Zr$_5$Ni$_4$Al in P4/m, No. 83, vanadium atom occupying a Zr lattice site (4-fold site), 1-in-15 replacement by r2SCAN+rVV10 => DOS near E$_F$ (about ±0.4 eV) 0.722 states/eV per atom, degree of spin polarisation around E$_F$ 2.20 %, total spin magnetic moment of the cell 2.982 μ_B, largest single-site spin moment (m$_{max}$) 2.647 μ_B
rock-salt LaTe in Fm-3m by r2SCAN => DOS near E$_F$ (about ±0.4 eV) 0.654 states/eV per atom, polycrystalline shear modulus in the Voigt-Reuss-Hill approximation 23.39 GPa, E$_{Hill}$ 61.89 GPa, stiffness matrix element C11 143.9 GPa, stiffness matrix element C12 15.28 GPa, stiffness matrix element C44 9.98 GPa
VRh in P4/mmm, (110) surface, 3.8 Å film by r2SCAN+rVV10 => surface formation energy 3.05 J/m2
BaTe in Pm-3m, As substituting for Te, 1 in 16 by PBEsol (remark: doubtful: the moment doesn't fit the electron count, so bands are partly filled on this k-mesh) => total spin magnetic moment of the cell 0.778 μ_B, largest single-site spin moment (m$_{max}$) 0.326 μ_B
Sn$_2$GeSi$_3$N$_8$ in Cm, No. 8, C atom occupying a N lattice site (site 1 of 6), 1-in-16 replacement by HSE06 => calculated largest energy gap near the Fermi level 1.188 eV, calculated electronic gap between occupied and empty levels 0.635 eV, total spin magnetic moment of the cell 1 μ_B, largest single-site spin moment (m$_{max}$) 0.302 μ_B
Ca$_3$LaZn$_8$ in P3, No. 143, neutral Ca-site vacancy (next to 1 Ca, 3 La and 12 Zn), 36-atom host supercell, chemical potentials taken from the elemental phases by r2SCAN+SOC (remark: doubtful: it includes the strain energy of another functional's geometry) => defect formation energy 0.94 eV
Y$_2$ScAlN$_4$ in C2/m, No. 12 by rev-vdW-DF2 => calculated largest energy gap near the Fermi level 0.268 eV, calculated electronic gap between occupied and empty levels 0.268 eV
(0 1 0) BaAg$_2$HfSe$_4$ surface in I222, No. 23, slab thickness = 11.4 Å by sX-LDA => calculated minimum direct energy gap 2.043 eV